Calculations on the gas-phase reaction Si(CH3)3(N(CH3)2) + Si(OH)(OSiH3)3 → Si(OH)(CH3)3 + Si(OSiH3)3(N(CH3)2) (second reactant: a molecular model of a lone silanol; surface modeled: silica) with r2SCAN-D4//ωB97X-D3(BJ) (remark: not checked against measurements; part of the path wasn't followed, so the barrier may be higher) yield an activation enthalpy at 298 K (from separated reactants, singlet path) of 68.4 kJ/mol. With ωB97M-V//ωB97X-D3(BJ), we obtain for the gas-phase dissociation YHEt2⁻ (rearranged) → YEt2 + H⁻ (remark: not checked against measurements) a dissociation energy at 0 K of 2.86 eV. Calculations on N$_{i}$ in alpha-aluminium oxide (space group R-3c) (charge +2, spin 1/2, about C1 symmetry, nucleus: N with 2 O at 1.33 to 1.37 Å and 1 Al at 1.92 Å, part of the defect and with the most spin) with r2SCAN on HSE06 geometries (remark: a lower, rearranged state exists; in a test radical the isotropic part was over 25% off the all-electron value) yield an isotropic ¹⁴N hyperfine coupling a of 69.5 MHz and an axial ¹⁴N hyperfine coupling b (A∥ = a + 2b) of 44.1 MHz. With r2SCAN+rVV10, we obtain for single Pt atom on free-standing monolayer 1H-MoSe$_{2}$ with one Se of the top layer substituted by O (transition-state structure for through-plane migration across the sheet) a height above the sheet's mid-plane of -0.52 Å, a Bader charge of Pt of -0.36 e, a Hirshfeld moment of Pt of 0.01 μB, a net spin moment of 0 μB, a shortest Pt-Se distance of 2.38 Å and a shortest Pt-Mo distance of 2.49 Å. With HSE06 ΔSCF on r2SCAN+rVV10 geometries, we obtain for a Cl atom (bonded to Al; accepting an H bond from N) of intact adsorbed AlMe2Cl on Si(100)(2×1) with 0.5 ML NH$_{2}$ and 0.5 ML H paired on each dimer, with NH$_{2}$ confined to one side of the row (surface concentration Γ = 0.85 nm⁻²) (remark: its lab check passed, but had no case like this) a core-level Cl 2p3/2 binding energy (from the vacuum level of the adsorbate-free surface, calibrated to one measured line) of 202.72 eV. With r2SCAN+rVV10, we obtain for a surface Pt atom (bonded to 12 Pt; 2.3 Å below the surface's top heavy atom; one of 16 alike) of uncovered (111) face of platinum a shortest bond length Pt-Pt of 2.76 Å and a longest bond length Pt-Pt of 2.79 Å. Calculations on the CH$_{3}$CHCH$_{3}$* → CH$_{3}$CCH$_{3}$* + H* step on the Al-terminated γ-TiAl(110) slab with harmonic transition-state theory on RPBE//rev-vdW-DF2 yield a log10 of the forward rate constant in s⁻¹ (200 °C) of -0.5, a log10 of the forward rate constant in s⁻¹ (300 °C) of 1.9, a log10 of the forward rate constant in s⁻¹ (400 °C) of 3.6 and a log10 of the backward rate constant in s⁻¹ (300 °C, per site at unit coverages) of 5.1. With r2SCAN ΔSCF, we obtain for a Zn atom (neighbours O at 1.94, 2.06 and 2.17 Å; H at 1.61 Å; nearest metal Zn at 2.89 Å; 1.61 Å from the defect) at an O vacancy holding two H (charge 0; as two H on metals; the missing O was bonded to 2 Ga and 2 Zn; nearest metals Ga at 1.8 Å, Zn at 2.1 Å, Ga at 2.7 Å, Zn at 2.7 Å and Zn at 3.6 Å) in amorphous InGaZnO4 of low density (5.24 g/cm³) (remark: not checked against measurements; a learned potential made the glass; includes a lasting rearrangement of the glass) a core-level Zn 2p binding-energy shift (relative to its element's mean in the defect-free film) of -0.29 eV. With DFT-HSE06, we obtain for amorphous indium gallium zinc oxide (In:Ga:Zn = 1:4:1 in atomic ratio) with interstitial chlorine (mean over sites, Fermi level at the conduction band minimum, against ½Cl$_{2}$) (remark: a learned potential made the glass; not checked against measurements) a formation energy (charge -1) of -0.81 eV. Calculations on the decomposition of surface-bound CH$_{3}$CH$_{2}$CH$_{3}$ to surface-bound CH$_{3}$CH$_{2}$CH$_{2}$ and hydrogen adatom on Mo(111) with r2SCAN+rVV10//rev-vdW-DF2 (remark: not checked against measurements) yield a reaction energy (each species adsorbed separately) of -0.50 eV. Calculations on a surface Ni atom (bonded to 4 Si, and to F of the adsorbate; 0.1 Å above the adsorbate-free surface's top heavy atom) beside intact adsorbed WF6 on bare, unpassivated NiSi(010) (space group No. 62, Pnma setting, b shortest) (surface concentration Γ = 0.89 nm⁻²) with r2SCAN ΔSCF on r2SCAN+rVV10 geometries (remark: its lab check passed, but had no case like this; the thin slab distorts; the surface is metastable, as it has a lower form; partly dissociated, with a bond stretched by over 18%; at best metastable, as a reacted form is lower) yield a core-level Ni 2p3/2 binding-energy shift (relative to the substrate's own line) of -1.01 eV, an initial-state part of the Ni 2p3/2 shift (relative to the substrate's own line) of -0.94 eV and a final-state (screening) part of the Ni 2p3/2 shift (relative to the substrate's own line) of -0.07 eV. Calculations on a pair of neutral Ca and Zn atoms in vacuum (most stable electronic state found within the spin-unrestricted approach) with scalar-relativistic r2SCAN yield an expectation value of S² (1.8 Å apart) of 2.02, an expectation value of S² (2 Å apart) of 2.01, an expectation value of S² (2.2 Å apart) of 2.01, an expectation value of S² (2.4 Å apart) of 2.01, an expectation value of S² (2.6 Å apart) of 0.00 and an expectation value of S² (2.8 Å apart) of 0.00. With r2SCAN + Boltzmann transport with a constant mean free path, we obtain for V3GeN (space group Cmcm) (r2SCAN structure, axes a < c < b) (remark: this method missed its lab check; a lower, magnetic state may exist; a component's sign depends on the scattering that is assumed) an ordinary weak-field Hall coefficient at 295 K (negative if electron-like) (field along a) of 0.552 ×10⁻¹⁰ m³/C, an ordinary weak-field Hall coefficient at 295 K (negative if electron-like) (field along b) of -0.938 ×10⁻¹⁰ m³/C, an ordinary weak-field Hall coefficient at 295 K (negative if electron-like) (field along c) of -3.03 ×10⁻¹⁰ m³/C and an ordinary weak-field Hall coefficient at 295 K (negative if electron-like) (averaged over directions) of -1.14 ×10⁻¹⁰ m³/C. Calculations on dipalladium silicide (space group P-62m) (Pd-rich by 0.2 at.%) with PBEsol + transition-state theory with r2SCAN vibrations (remark: the same calculation in r2SCAN missed its lab check on diffusion in compounds; a lower path may exist; may not be converged with the cell's size; the crystal distorts easily, so it may depend on the cell) yield a Arrhenius activation energy at 300 °C of the net-transport (not tracer) diffusivity of whole formula units (in the basal plane) of 2.42 eV. Calculations on the reaction Si-O + HBr → Si-Br + H-O of one molecule with one Si-O bond in amorphous Si2N2O (at one 1.63 Å bond picked for a low transition state and for a low product, with the attacked Si bonded to 3 O and 1 N, and the leaving O to 2 Si at an angle of 120° to the bond) with rev-vdW-DF2 on r2SCAN+rVV10 geometries (remark: barely checked against measurements; a learned potential made the glass; probably about 0.2 eV too low, to judge by coupled cluster on molecules; the attacked bond doesn't fully break) yield a transition-state energy (relative to the free gas and the empty glass) of 0.56 eV and an activation barrier (from the molecule's lowest state beside the bond) of 0.26 eV. With dielectric-dependent range-separated hybrid r2SCAN, we obtain for Br substitutional at the S site of freestanding single-layer 1T-ZrS$_{2}$ a most stable charge with Fermi level in mid gap of 1 e, a highest stable charge of 1 e and a lowest stable charge of 0.00 e. Calculations on SiH3 adsorbed on Rh(111) precovered with 1.3 acac per nm² (1.57 nm² cell, acac: acetylacetonate) with rev-vdW-DF2 (remark: a bond is so stretched that an adsorbate may be little more than its pieces; an adsorbed state may be short-lived) yield a net Bader charge on the adsorbate of 0.81 e, a work function change on adsorption of -0.16 eV and a highest harmonic wavenumber of the adsorbate of 2122 cm-1. With PBEsol + a Boltzmann size-effect model, we obtain for YPd (space group Cmcm) (orientation-averaged, single crystal, diffuse surface scattering (p = 0)) (remark: not checked against measurements; its bulk resistivity comes from a calculation that missed its lab check) a square-wire resistivity at 295 K (5 nm wide) of 45.9 μΩ cm, a square-wire resistivity at 295 K (10 nm wide) of 30.7 μΩ cm, a square-wire resistivity at 295 K (20 nm wide) of 23.1 μΩ cm and a square-wire resistivity at 295 K (50 nm wide) of 18.8 μΩ cm. With DFT-HSE06, we obtain for In on B's site next to a vacancy of B in BN (space group F-43m) (in the lowest form on its migration path) (remark: a rival form or path lies close; not checked against measurements) a lowest principal value of the elastic dipole (positive if it expands the crystal) (charge -3, Fermi level at the valence band top) of 28.4 eV, a middle principal value of the elastic dipole (positive if it expands the crystal) (charge -3, Fermi level at the valence band top) of 53.4 eV and a highest principal value of the elastic dipole (positive if it expands the crystal) (charge -3, Fermi level at the valence band top) of 60.2 eV. With CCSD(T)//ωB97X-D3(BJ), we obtain for dissociative electron capture by gaseous BOCl$_{2}$ to give BOCl⁻ and atomic chlorine (remark: not checked against measurements) a thermochemical threshold energy at 0 K of 0.82 eV. With HSE06 on r2SCAN+rVV10 geometries, we obtain for a free-standing (001) film of 6 cation layers cut from monoclinic (P21/c) ZrO2 (with 2 HF taken up on each face per 27 Å² cell) (remark: not checked against measurements; sensitive to the arrangement of H; the k-mesh can miss a band edge) an ionisation energy (mean of both faces) of 8.22 eV, an electron affinity (mean of both faces) of 2.84 eV and a calculated band gap (counting any surface states) of 5.37 eV. With LAK on r2SCAN geometries, we obtain for an H atom (neighbours Ga at 1.67 Å (which has 4 O), Zn at 1.78 Å (3 O); nearest O at 2.58 and 2.62 Å) at an O vacancy holding one H (charge +1; as H on metal; the missing O was bonded to 2 Ga and 1 Zn; nearest metals Ga at 1.9 Å, Zn at 1.9 Å, Ga at 2.4 Å, Ga at 2.4 Å and Ga at 3.4 Å) in amorphous In-Ga-Zn oxide (In:Ga:Zn = 2:1:1) (remark: such values missed their lab check, which had only other elements; a learned potential made the glass) a quadrupole coupling C_Q of ²H of 0.072 MHz and a field-gradient asymmetry η of 0.16. Calculations on a surface Ti atom (bonded to 5 N, and to F of the adsorbate; 0.1 Å above the adsorbate-free surface's top heavy atom) beside adsorbed atomic F on TiN(100) (clean surface) (surface concentration Γ = 0.86 nm⁻²) with PBEsol ΔSCF on r2SCAN+rVV10 geometries (remark: its lab check passed, but had no case like this) yield a core-level Ti 2p3/2 binding-energy shift (relative to the substrate's own line) of 0.78 eV. With r2SCAN+rVV10//rev-vdW-DF2, we obtain for the reaction hfac* + O* → CF3C(O)CC(CF3)O* + OH* on Ir(111) (hfac: hexafluoroacetylacetonate) (remark: the same calculation in rev-vdW-DF2 missed its lab check) an activation barrier from the separately adsorbed reactants of 1.37 eV. Calculations on an individual O atom on a suspended single-layer h-BN membrane with an isolated nitrogen monovacancy (the relaxed defect's two sides differ, and one is called the upper) with RPBE-D3(0) on r2SCAN+rVV10 geometries (remark: r2SCAN+rVV10 missed the one such barrier measured; only between two bound sites, not for getting free; leaving the opening costs more; partly strain, at r2SCAN+rVV10's lattice constant) yield a barrier to pass through the sheet from where it lands (from above) of 0.22 eV and a barrier to pass through the sheet from where it lands (from below) of 0.22 eV. Calculations on the protonolysis reaction TiCl$_{4}$(g) + N$_{2}$H$_{4}$(g) → Ti(NH$_{2}$NH)Cl$_{3}$(g) + HCl(g) with ωB97X-D3(BJ) yield an activation entropy at 298 K and 1 bar (from separated reactants, singlet path) of -155.8 J/(mol K) and a zero-point contribution to the activation enthalpy (from separated reactants, singlet path) of -2.4 kJ/mol. Calculations on gaseous Ru(CO)4(NCMe) (NCMe: acetonitrile) with PBE0-D3(BJ) yield a shortest Ru-C distance (centre to ligand) of 1.874 Å, a longest Ru-C distance (centre to ligand) of 1.940 Å, a Ru-N distance (centre to ligand) of 2.074 Å, an intrinsic atomic orbital charge on the central Ru of 0.54 e and a Bader charge on the central Ru of 0.78 e. Calculations on the reactant complex of the gas-phase ligand exchange Rh(cod)Cp + AlCl3 → Rh(cod)Cl + AlCpCl2 (singlet; cod: 1,5-cyclooctadiene) with ωB97X-D3(BJ) yield a Al-C distance (bond that the reaction forms) of 2.15 Å and a Al-C Mayer bond order (bond that the reaction forms) of 0.59. Calculations on the gas-phase reaction SiH2Br2 + NH3 → SiHBr2(NH2) + H2 with CCSD(T)//PBE0-D3(BJ) (remark: not checked against measurements; the barrier from the reactants' complex may be much higher) yield an activation enthalpy at 298 K (one step, from separated reactants) of 152.7 kJ/mol. With DFT-HSE06, we obtain for a Si atom (bonded to 4 N at 1.66 to 1.78 Å; 2.2 Å from the defect's centre; 2.7 Å into the amorphous Si3N4 from the interface at the N face (000-1) of Al0.25Ga0.75N) at an N vacancy (charge +3; 2.3 Å into the amorphous Si3N4 from the interface at the N face (000-1) of Al0.25Ga0.75N) in a stack of Si$_{3}$N$_{4}$/Al$_{0.25}$Ga$_{0.75}$N stack with interfaces on the polar Al$_{0.25}$Ga$_{0.75}$N faces (remark: one small model of the interface; includes a wider rearrangement of the stack) an intrinsic-atomic-orbital (IAO) charge of Si (ground state) of 1.50 e. Calculations on interstitial Cu atom at an intrinsic stacking fault (ISF) on (111) in cadmium(II) telluride (space group F-43m) (defect charge of +1) with PBEsol on r2SCAN geometries (remark: not checked against measurements) yield a segregation energy (on the lowest site in the fault, negative if bound, from the side of the polar fault on which the guest's energy is lower) of -0.051 eV. Calculations on the decomposition of *CHC to *CH and *C on O-modified Ru(0001) (O adatom coverage 3.9 nm⁻²) (cell cross-section 1.02 nm^2) with r2SCAN+rVV10//rev-vdW-DF2 (remark: the same calculation in rev-vdW-DF2 missed its lab check on clean surfaces' barriers) yield an activation barrier from the adsorbed reactant of 1.30 eV, a reverse activation barrier from the separately adsorbed products of 1.02 eV and an energy of the transition state less that on the clean surface, both relative to the gas of 0.97 eV.